DFT results

Calculations on tellurium-site phosphorus (PTe) (site 6 of 6) in Cd₃Hg₂ZnTe₆ (space group P1) (1 in 18) with r²SCAN yield a calculated max. energy gap near EF of 0.601 eV and a calculated gap between the highest occupied and lowest unoccupied levels of 0.000 eV. Calculations on ordered Li₃As₀.₅Sb₀.₅ (space group P6̄m2) with rVV10 (remark: doubtful: it includes the strain energy of another functional's geometry) yield a formation energy per atom of -0.7 eV per atom.